First-principles data

According to r2SCAN, Au6Zn7 (R-3m) has an average Bader charge of Au of -0.42 e and an average Bader charge of Zn of 0.36 e.
According to r2SCAN, Pd6SnBi2 (I4mm) has an average Bader charge of Pd of -0.30 e, an average Bader charge of Sn of 0.86 e and an average Bader charge of Bi of 0.46 e.
According to r2SCAN+rVV10, K2UPu2S6 (C2/m) has an average Bader charge of K of 0.82 e, an average Bader charge of U of 2.12 e, an average Bader charge of Pu of 1.83 e and an average Bader charge of S of -1.24 e.
At the r2SCAN+U+rVV10 level, Rb2CoI4 (P2_1/m) shows an average Bader charge of Rb of 0.84 e, an average Bader charge of Co of 0.87 e and an average Bader charge of I of -0.64 e.
At the r2SCAN+rVV10 level, EuCuBi (P63/mmc) shows an average Bader charge of Eu of 1.31 e, an average Bader charge of Cu of -0.28 e and an average Bader charge of Bi of -1.03 e.
According to r2SCAN, CsRb6Au2O (P1) has an average Bader charge of Cs of 0.08 e, an average Bader charge of Rb of 0.63 e, an average Bader charge of Au of -1.10 e and an average Bader charge of O of -1.49 e.
At the r2SCAN+rVV10 level, CsMnSb (P4/nmm) shows an average Bader charge of Cs of 0.67 e, an average Bader charge of Mn of 0.70 e and an average Bader charge of Sb of -1.38 e.
At the r2SCAN level, Y3Mg3CuZn2 (P-62m) shows an average Bader charge of Y of 1.49 e, an average Bader charge of Mg of 1.22 e, an average Bader charge of Cu of -3.14 e and an average Bader charge of Zn of -2.49 e.
According to r2SCAN+rVV10, C12H8AgF3N2O4S (P-1) has an average Bader charge of Ag of 0.67 e, an average Bader charge of C of 0.41 e, an average Bader charge of O of -1.33 e, an average Bader charge of N of -1.29 e, an average Bader charge of H of 0.11 e and an average Bader charge of S of 3.50 e.
According to r2SCAN, SrCaN2 (C2/m) has an average Bader charge of Sr of 1.42 e, an average Bader charge of Ca of 1.38 e and an average Bader charge of N of -1.40 e.
According to r2SCAN, La2Mg16Bi (R3m) has an average Bader charge of La of 1.15 e and an average Bader charge of Bi of -1.96 e.
At the r2SCAN+rVV10 level, Y5Sb3 (Pnma) shows an average Bader charge of Y of 1.31 e and an average Bader charge of Sb of -2.11 e.
According to r2SCAN, Na3Cd2IrO6 (C2/m) has an average Bader charge of Na of 0.87 e, an average Bader charge of Cd of 1.22 e, an average Bader charge of Ir of 1.98 e and an average Bader charge of O of -1.17 e.
At the r2SCAN+rVV10 level, BaYGaS4 (P2_1/m) shows an average Bader charge of Ba of 1.53 e, an average Bader charge of Y of 2.06 e, an average Bader charge of Ga of 1.27 e and an average Bader charge of S of -1.21 e.
According to r2SCAN, Sc3CuZn2 (P4/mmm) has an average Bader charge of Sc of 1.47 e, an average Bader charge of Cu of -1.58 e and an average Bader charge of Zn of -1.41 e.
At the r2SCAN+U level, Fe9Ti7O24 (P1) shows an average Bader charge of Fe of 1.59 e, an average Bader charge of Ti of 2.35 e and an average Bader charge of O of -1.28 e.